Computed values

| Compound | Space group | System | Theory | Remark | Surface energy [J/m²] |
|---|---|---|---|---|---|
| Al3KP4Sn(0001) slab | R3m | - | r2SCAN+rVV10 | may be polar | 0.70 |
| MgS3Te(10-10) slab | P6_3 | - | r2SCAN+rVV10 | - | 0.39 |
| BiO6Sb3(012) slab | P2_1 | - | r2SCAN+rVV10 | - | 0.42 |
| AgZn2GaTe4 | I-42m | (001) surface | r2SCAN+rVV10 | - | 0.49 |